{"formula": "InSnI₄", "sg": "Pm", "xc": "r2SCAN", "volume [Å³ per atom]": 48.4}
{"formula": "KSc₃Te₄", "sg": "P3̄m1", "xc": "r2SCAN+rVV10", "energy of formation [eV per atom]": -1.42}
{"formula": "CoCu10Si", "sg": "I4/mmm", "xc": "r2SCAN", "density [g/cm³]": 8.67, "energy above competing phases [meV/atom]": 61, "cohesive energy [eV/atom]": 4.05, "states at Fermi level [per eV per atom]": 0.31}
{"formula": "SrSi₂", "sg": "P6/mmm", "xc": "r2SCAN", "net moment [μB per atom]": 0.00}
{"formula": "Ga₆SnO₁₀F₂", "sg": "C2/m", "case": "(001) slab", "xc": "HSE06, as a correction to r2SCAN+rVV10", "ionisation energy by HSE06 [eV]": 11.23, "electron affinity by HSE06 [eV]": 7.29}
{"formula": "Ba3GeO", "sg": "R-3", "case": "(10-11) surface", "xc": "r2SCAN", "remark": "perhaps lowered by a distortion", "surface energy [J/m²]": 0.21}
{"formula": "Ca7Zn16GeSb16", "sg": "C2/m", "xc": "HSEsol", "energy of formation [eV per atom]": -0.47}
{"formula": "Sc₈C₂N₃", "sg": "C2/m", "case": "He interstitial (Heᵢ)", "xc": "r2SCAN", "remark": "in a cell of 13 atoms", "binding energy of one added He atom [eV]": -1.79, "volume that one added He atom takes up [Å³]": 4.6}
{"formula": "D022 NbPd3", "sg": "I4/mmm", "case": "(112) surface", "xc": "r2SCAN", "surface energy [J/m²]": 1.94}
{"formula": "ErP5O14", "sg": "Pnma", "xc": "r2SCAN", "bulk modulus [GPa]": 75}
{"formula": "Ga8Se9", "sg": "P3m1", "xc": "r2SCAN+rVV10", "energy of formation [eV per atom]": -0.65}
{"formula": "Ni₃ZnGaAl", "sg": "P4mm", "xc": "r2SCAN", "energy of formation [eV per atom]": -0.44}
{"formula": "CsGaTe₂", "sg": "C2/c", "xc": "r2SCAN", "volume [Å³ per atom]": 42.0}
{"formula": "AcFeO₃", "sg": "R3̄c", "xc": "r2SCAN+U", "volume [Å³ per atom]": 12.7}
{"formula": "ordered In₀.₅Ga₀.₅Te", "sg": "Pnma", "case": "(001) slab", "xc": "r2SCAN+rVV10", "semilocal ionisation energy [eV]": 4.73, "semilocal electron affinity [eV]": 3.95}
{"formula": "CsGaTeSe", "sg": "C2/c", "xc": "HSE06", "computed least direct gap [eV]": 2.84, "computed band gap with spin-orbit coupling [eV]": 2.60}